HSE run on WAl12 (Im-3), Sb substitutional on W, 1 in every 4 substituted finished: average DOS within approximately ±0.4 eV of the Fermi level = 0.267 states/eV per atom
HSE run on Pt4Pd3 (Immm), (010)-oriented surface, 5.9 Å thick film finished: computed VBM–CBM gap = 0.00 eV
GGA-PBEsol run on AgCu2AuSn2 (C2/c) finished: unit cell dimension a = 5.795 Å, b-axis length = 12.69 Å, lattice constant c = 5.794 Å
r2SCAN+SOC run on Pt2AgGa2 (P4/mbm), (100)-oriented surface, 11.1 Å thick film finished: work function Φ = 4.94 eV
BLYP run on CrIr3 (Pm-3m), Pt substitutional on Ir, 1 in every 24 substituted (remark: doubtful: it includes the strain energy of another functional's geometry) finished: energy of substitution = 0.04 eV
r²SCAN run on Ba2CuO4 (I4/mmm) finished: unit cell dimension a = 4.008 Å, lattice constant c = 12.93 Å [observed: Ba2CuO4 (I4/mmm): a = 3.85, c = 14.6 Å (film)]
HSEsol run on Ta4NiP (P4/mcc), (101)-oriented surface, 3.8 Å thick film finished: work function Φ = 4.11 eV
HISS run on Bi4Sb2Se3Te6 (P3m1), neutral Se-on-Te antisite (site 3 of 6), 60-atom cell finished: computed largest gap near EF = 0.693 eV, computed ε(lowest unoccupied) − ε(highest occupied) = 0.693 eV